Within r2SCAN+D4, orthorhombic AgH₂OCl in No. 51 is found to have a conduction-band effective mass of 0.38 m₀. Within r2SCAN meta-GGA, rhombohedral Ga₆PAs₅ in No. 146 is found to have a conduction-band effective mass of 0.10 m₀. trigonal BaSr₂Ti₃O₉ in No. 164 ([11-20] axis strained uniaxially by +2.4%) was studied in mBJ (remark: doubtful: the result may have an error that comes from the set-up or the analysis), where its conduction-band effective mass equals 0.79 m₀. Experimentally, unstrained CdSe (wurtzite, P63mc) has an electron mass of 0.13 m_e (300 K). Within r2SCAN meta-GGA, wurtzite CdSe in P63mc (+6.75% shear strain between [0001] and [11-20]) is found to have a conduction-band effective mass of 0.10 m₀. Within r2SCAN meta-GGA, cubic Pb₂AlNbO₆ in No. 225 ([110] axis strained uniaxially by +2.4%) (remark: doubtful) is found to have a conduction-band effective mass of 0.64 m₀. orthorhombic Ge₂H₆O₂S in No. 63 ([010] axis strained uniaxially by -2.25%) was studied in TPSS, where its conduction-band effective mass equals 0.82 m₀. Within r2SCAN+D3(BJ), C10H6O6 in C2/c (at 1.5 GPa) is found to have a conduction-band effective mass of 2.63 m₀. Within HSE06+D3(BJ), orthorhombic scandium oxide bromide (ScOBr) in No. 59 (remark: doubtful) is found to have a conduction-band effective mass of 1.53 m₀.